[transition-state theory on ωB97M-V//r2SCAN+rVV10] amorphous HfO2 with 6.7 OH per nm², reaction O-H* + Hf(NMe2)4 → O-Hf(NMe2)3* + HNMe2 (Hf(NMe2)4 = tetrakis(dimethylamido)hafnium) at a full inhibitor layer of HCOOH (bound by HCOOH + OH* → CHO2* + H2O; 6.7 per nm²), less one molecule per cell,, 1.19 nm² cell, gas at 10 Pa (remark: not checked against measurements; a lower path may exist; an unconfirmed saddle; one patch of a glass that a learned potential made; other bonds change too; the inhibitors move aside, over an unknown barrier; with estimated vibrations): log10 of the site-normalized net reaction rate in s⁻¹ at 150 °C, with competing channels neglected = 4.1, log10 of the site-normalized net reaction rate in s⁻¹ at 250 °C, with competing channels neglected = 3.7, log10 of the site-normalized net reaction rate in s⁻¹ at 350 °C, with competing channels neglected = 2.2